Simulation summary

We ran HSEsol on the (11$\bar{2}$0) surface plane of Cd$_{2}$Hg$_{2}$STe$_{3}$ (R3m) (9.0 Å film) and found that its ionisation energy is 5.74 eV.
When the (100) surface of CsCdInP2 (C2/m) (6.8 Å film) is calculated with TASK, the ionisation energy is 3.27 eV.
We ran r²SCAN+D3(BJ) on the (001) surface of ZnTiO3 (P-1) (10.0 Å film) and found that its ionisation energy is 7.63 eV.
When the (100) surface plane of Al$_{2}$GaIn$_{3}$N$_{6}$ (C2) (9.9 Å film) is calculated with HSEsol, the ionisation energy is 5.89 eV.
When the (001) surface plane of GeSi$_{3}$ (Pmmn) (16.4 Å film, hydrogen-capped) is calculated with EV93, the ionisation energy is 4.58 eV.
When the (10-10) surface of PbSnPo2 (R-3m) (8.0 Å film) is calculated with optB88-vdW, the ionisation energy is 4.56 eV.
We ran DFT-PBEsol on the (001) surface plane of Ag$_{2}$SrTe$_{2}$ (C2/c) (13.5 Å film) and found that its ionisation energy is 4.60 eV.
We ran DFT-r2SCAN on the (110) surface plane of O$_{6}$SnTa$_{2}$ (C2/m) (3.5 Å film) (remark: doubtful: the cell's symmetry or starting geometry may have kept it from a lower structure) and found that its ionisation energy is 6.63 eV.
We ran DFT-r2SCAN on the (11-20) surface of delafossite ScCuO2 (R-3m) (4.8 Å film) and found that its ionisation energy is 4.08 eV.
We ran HLE16 on the (11$\bar{2}$0) surface plane of CuKTe (P$\bar{6}$m2) (6.6 Å film) and found that its ionisation energy is 5.04 eV.
We ran vdW-DF3-opt2 on the (001) surface of Sr2SiF8 (C2/m) (13.1 Å film) and found that its ionisation energy is 6.54 eV.
When a sheet of aluminium monoselenide (AlSe) (P6$_{3}$mc) (2 layers) is calculated with BLYP+D3(BJ), the ionisation energy is 5.09 eV.
When the (100) surface of SrAu2SnS4 (I222) (6.5 Å film) is calculated with PBEsol+D3(BJ), the ionisation energy is 5.62 eV.
When the (001) surface of Sr2Sn (Pnma) (5.0 Å film) is calculated with HSEsol, the ionisation energy is 2.02 eV.
We ran DFT-r2SCAN on the (11$\bar{2}$0) surface plane of C$_{4}$Mo$_{2}$SiTi (P3m1) (6.6 Å film) and found that its ionisation energy is 4.28 eV.
When the (100) surface plane of silver tetrathioarsenate (Ag$_{3}$AsS$_{4}$) (Pmn2$_{1}$) (11.6 Å film) is calculated with DFT-HSE06, the ionisation energy is 6.37 eV.
We ran WC on the (110) surface of SrBiBS4 (C2/m) (11.2 Å film) and found that its ionisation energy is 5.37 eV.
We ran rev-vdW-DF2 on a sheet of Bi$_{2}$Ge$_{2}$Se$_{5}$ (P$\bar{3}$m1) (2 layers) and found that its ionisation energy is 5.47 eV.
When the (110) surface of Al2NP (Pmc21) (9.0 Å film) is calculated with DFT-r2SCAN, the ionisation energy is 5.50 eV.
We ran DFT-r2SCAN on the neutral selenium vacancy (site 1 of 4) in a sheet of GeS$_{4}$Se$_{4}$Sn$_{3}$ (36-atom cell) and found that its ionisation energy is 5.80 eV.
When a sheet of Re$_{2}$SSe$_{3}$ (P$\bar{1}$) (1 layer) is calculated with r²SCAN+D3(BJ), the ionisation energy is 5.54 eV.
We ran optPBE-vdW on the neutral chromium vacancy in a sheet of Br$_{4}$CrLi (36-atom cell) and found that its ionisation energy is 6.76 eV.
When the (11$\bar{2}$0) surface plane of GaIn$_{3}$N$_{5}$Sc (R3m) (5.2 Å film) is calculated with rMS-RPBEl, the ionisation energy is 4.52 eV.
We ran SCAN+rVV10 on the (110) surface plane of BaO$_{8}$TiV$_{2}$ (C2/m) (14.1 Å film) and found that its ionisation energy is 5.21 eV.